Computed values

formula; system; functional; remark; ΔrE for separately adsorbed species [eV]
elementary step H2* → 2H* on Rh(111) in the presence of 1.3 acac* per nm²; 1.57 nm² cell, acac: acetylacetonate; RPBE//rev-vdW-DF2; "not checked against measurements; it may split as it lands"; -0.53